With r2SCAN+U, we obtain for Rb2Mn(HPO4)(H2PO4)F2 [P21, no. 4] a shear modulus μ of 20 GPa and a Young's modulus of 50 GPa.
Calculations on LiAlSeS [Pmm2, no. 25] with r2SCAN+rVV10 yield a shear modulus μ of 22 GPa and a Young's modulus of 58 GPa.
Calculations on EuMo2Ge2N [P4/mmm, no. 123] with DFT-r2SCAN yield a shear modulus μ of 86.8 GPa and a Young's modulus of 219 GPa.
Calculations on K2Ge(OH)6 [R-3] with r2SCAN+rVV10 yield a shear modulus μ of 21 GPa and a Young's modulus of 54 GPa.
With DFT-r2SCAN, we obtain for Sr2Ga3 [Immm, no. 71] a shear modulus μ of 21 GPa and a Young's modulus of 54 GPa.
Calculations on Ti4Al3 [P6/mmm, no. 191] with r2SCAN+rVV10 yield a shear modulus μ of 104 GPa and a Young's modulus of 244 GPa.
With r2SCAN+rVV10, we obtain for silver metasilicate [P212121, no. 19] a shear modulus μ of 19 GPa and a Young's modulus of 53 GPa.
Calculations on Ba2MnTe3 [Pnma, no. 62] with DFT-r2SCAN yield a shear modulus μ of 17 GPa and a Young's modulus of 44 GPa.
With r2SCAN+rVV10, we obtain for Ca8As5Br [I-4] a shear modulus μ of 30 GPa and a Young's modulus of 73 GPa.
Calculations on CsAg3Se2 [C2/m, no. 12] with DFT-r2SCAN yield a shear modulus μ of 12 GPa and a Young's modulus of 32 GPa.
Calculations on CaV3O6 [C2, no. 5] with r2SCAN+U yield a shear modulus μ of 89 GPa and a Young's modulus of 226 GPa.
With DFT-r2SCAN, we obtain for cadmium thiochromite thiospinel a shear modulus μ of 34 GPa and a Young's modulus of 92 GPa.
Calculations on MgTi4Co5 [P4/mmm] with DFT-r2SCAN yield a shear modulus μ of 86 GPa and a Young's modulus of 212 GPa.
With r2SCAN+rVV10, we obtain for CuC6H10O4N2·2H2O [P21, no. 4] a shear modulus μ of 11 GPa and a Young's modulus of 28 GPa.
With DFT-r2SCAN, we obtain for Y6MgSi2Se14 [P3, no. 143] a shear modulus μ of 26 GPa and a Young's modulus of 68 GPa.
With DFT-r2SCAN, we obtain for UMg3Ni8 [R3m] a shear modulus μ of 63 GPa and a Young's modulus of 165 GPa.